r2SCAN predicts that LiPaS<sub>4</sub>V [No. 74] has a CBM effective mass of 5.80 mₑ.
r2SCAN+rVV10 gives C<sub>11</sub>H<sub>12</sub>N<sub>2</sub>O<sub>2</sub> [No. 2] a CBM effective mass of 5.40 mₑ.
r2SCAN+rVV10 gives Cd<sub>5</sub>STe<sub>4</sub> [No. 160] a CBM effective mass of 0.13 mₑ.
r2SCAN+U+rVV10 gives Br<sub>6</sub>MoTl<sub>2</sub> [No. 87] a CBM effective mass of 0.99 mₑ.
r2SCAN+U gives LaBi3Ni4O12 [P1] a CBM effective mass of 5.90 mₑ.
r2SCAN+rVV10 predicts that C<sub>5</sub>H<sub>4</sub>BrNO [No. 33] has a CBM effective mass of 5.60 mₑ.
r2SCAN predicts that YAlF6 [Fm-3m] has a CBM effective mass of 0.63 mₑ.
r2SCAN+rVV10 gives At<sub>4</sub>TeTl<sub>2</sub> [No. 139] a CBM effective mass of 0.31 mₑ.
r2SCAN gives Cs<sub>2</sub>F<sub>12</sub>Ga<sub>3</sub>Li [No. 166] a CBM effective mass of 0.56 mₑ.
r2SCAN predicts that AcNpO<sub>6</sub>Tm [No. 163] has a CBM effective mass of 32.00 mₑ.
r2SCAN gives In<sub>2</sub>O<sub>5</sub>Pb [No. 63] a CBM effective mass of 0.19 mₑ.
r2SCAN+U gives perovskite CoO<sub>3</sub>Yb a CBM effective mass of 25.00 mₑ.
r2SCAN+rVV10 predicts that C<sub>6</sub>H<sub>8</sub>Cl<sub>2</sub>N<sub>4</sub>O<sub>8</sub> [No. 14] has a CBM effective mass of 15.00 mₑ.
r2SCAN+rVV10 predicts that AuCsS<sub>2</sub> [No. 127] has a CBM effective mass of 0.65 mₑ.
r2SCAN predicts that Na<sub>3</sub>O<sub>8</sub>PdY<sub>3</sub> [No. 166] has a CBM effective mass of 1.10 mₑ.
r2SCAN+rVV10 gives CaIO<sub>4</sub>Re [No. 12] a CBM effective mass of 3.60 mₑ.
r2SCAN gives AlGe<sub>3</sub>La<sub>9</sub>S<sub>21</sub> [No. 146] a CBM effective mass of 1.10 mₑ.
r2SCAN+U gives Mn2(SO3)(OH)2 [Pnma] a CBM effective mass of 1.80 mₑ.
r2SCAN+rVV10 gives Y6NiBr10 [P-1] a CBM effective mass of 0.80 mₑ.
r2SCAN predicts that Ba3B10O17Br2 [C2/c] has a CBM effective mass of 0.60 mₑ.
r2SCAN+U predicts that F<sub>7</sub>Fe<sub>6</sub>O<sub>5</sub> [No. 1] has a CBM effective mass of 47.00 mₑ.
r2SCAN predicts that Ba<sub>2</sub>O<sub>5</sub>Sb<sub>2</sub> [No. 62] has a CBM effective mass of 0.69 mₑ.
r2SCAN predicts that F<sub>6</sub>GaNb [No. 149] has a CBM effective mass of 11.00 mₑ.
r2SCAN+rVV10 predicts that C8H8AgN3O3 [#2] has a CBM effective mass of 5.00 mₑ.